At the r2SCAN+rVV10 level, the band of the O-H stretch of hydrogen-bonded OH bonded to Si (one mode per cell) at the reacting site before the step O-H* + (O)2HfCl2* → (O)3HfCl* + HCl (earlier: HfCl4 binds at O-H and loses Cl as HCl, then the grafted group loses Cl as HCl to another O-H) on amorphous SiO2 surface model (OH coverage = 4.1 nm⁻²) (1.5 nm² cell) (remark: not checked against measurements; one small patch, and a learned potential made the glass) shows an IR intensity per cell with the field normal to the surface of 160 km/mol. According to DFT-PBEsol, the band of the symmetric C-H stretch of CH3 bonded to Si (3 modes per cell) at the reacting site after the step N-H* + SiMe3(NMe2) → N-SiMe3* + HNMe2 on Si(100)-(2×1) with 0.5 ML NH2 and 0.5 ML H (one of each on every dimer, NH2 all on one side of the row) (1.2 nm² cell) (remark: not checked against measurements; the product may have lower forms) has an IR intensity per cell with the field normal to the surface of 2.0 km/mol.